DFT results

Crystal; Case; Method; Remark; ΔE_rxn (electronic) [eV]; Gibbs free energy change at 200 °C for gaseous reactants and products each at 1 bar [eV]; Gibbs free energy change at 300 °C for gaseous reactants and products each at 1 bar [eV]; Gibbs free energy change at 400 °C for gaseous reactants and products each at 1 bar [eV]
the reaction Co(iPr-dad)2(g) + 2 SiH3CH3(g) → CoSi2(s) + 2 CH3CCH(g) + 4 C2H4(g) + 4 HCN(g) + 8 H2(g); iPr-dad: 1,4-diisopropyl-1,4-diazabutadiene; rev-vdW-DF2; this method missed its lab check, putting depositions too far uphill; 13.62; 1.28; -0.88; -3.06
reaction Ti(CH3)Cl3(g) + Si2H6(g) → TiSi2(s) + H2(g) + CH4(g) + 3 HCl(g); -; optB88-vdW//rev-vdW-DF2; this method missed its lab check, putting depositions too far uphill; 1.35; -0.08; -0.38; -0.68
heterogeneous reaction MoO2Cl2(gas) + 5 Si2Cl6(gas) + 2 H2(gas) → MoSi2(solid) + 8 SiCl4(gas) + 2 H2O(gas); -; RPBE//rev-vdW-DF2; this method missed its lab check, putting depositions too far uphill; -2.59; -3.27; -3.44; -3.60
the reaction 3 Al(CH3CH(CH2)CH3)3(g) + Zr(N(CH3)2)3Cp(g) → ZrAl3(s) + 7/6 CH3CH(CH3)CH3(g) + 47/6 CH3C(CH2)CH3(g) + 3 CH3NCH2(g) + 5/3 CH3CCH(g) + 4 H2(g); -; optB88-vdW//rev-vdW-DF2; this method missed its lab check, putting depositions too far uphill; 11.38; 0.06; -1.98; -4.03
reaction 1/3 [CuCl]3(g) + 1/2 HCHO(g) → Cu(s) + 1/2 CO(g) + HCl(g); -; rev-vdW-DF2; this method missed its lab check, putting depositions too far uphill; -0.03; -0.47; -0.55; -0.63
the reaction Pt(CH3)2(CO)2(g) + 5/3 O3(g) → Pt(s) + 2/3 CO2(g) + 2 CO(g) + 5/3 O2(g) + 4/3 CH4(g) + 1/3 H2O(g); -; optB88-vdW//rev-vdW-DF2; this method missed its lab check, putting depositions too far uphill; -5.80; -7.91; -8.33; -8.73
reaction Hf(N(CH3)2)3Cp(g) + SiH4(g) → HfSi(s) + 4 C2H4(g) + 3 HCN(g) + 4 H2(g); -; rev-vdW-DF2; this method missed its lab check, putting depositions too far uphill; 8.13; 0.96; -0.33; -1.62
the reaction Rh(CH2CHCH2)3(g) + 3/4 (CH3)3CNH2(g) → Rh(s) + 45/16 CH3C(CH2)CH3(g) + 3/4 HCN(g); -; optB88-vdW//rev-vdW-DF2; this method missed its lab check, putting depositions too far uphill; -0.80; -2.48; -2.80; -3.12